Calculated properties

DFT (LDA) gives a sheet of TaTe2 (R3m) (2 layers) a work function of 5.26 eV.

DFT-PBEsol gives Zn<sub>2</sub>Cd<sub>3</sub>S<sub>3</sub>Te<sub>2</sub> (Cm) (remark: without LO-TO splitting) a top optical phonon of 304 cm⁻¹.

DFT (LDA) gives a neutral O interstitial in Ta3Si2 (P4/mbm) (30-atom cell) a density of states within about 0.4 eV of the Fermi level of 0.528 states/eV per atom.

PET-OMat-S (machine-learned potential) gives the (010) surface of Cu2CdSiSe3Te (Cm) (4.1 Å film) a surface energy of 0.31 J/m².